PBEsol run on ZrTe2 (zirconium ditelluride), two-dimensional crystal finished: lattice constant a = 3.875 Å, lattice constant b = 6.755 Å, average nearest-neighbor distance = 2.881 Å, thickness between the outermost atoms = 3.616 Å, average distance from Te to its 3 nearest neighbors = 2.882 Å
PBE run on Ti3NbSi8 (space group Cm), Mo substituting for Ti (Mo_Ti) (site 1 of 2), site fraction 1/6 finished: energy of substitution = 1.3 eV
r²SCAN+D3(BJ) run on Hg3BiSbS2Cl8 (space group Cm) finished: formation energy per atom = -0.9 eV atom⁻¹
PBEsol run on Ti6IrAu (space group Pm-3) finished: density of states N(E) averaged over approximately E_F ± 0.4 eV = 1.173 states/eV per atom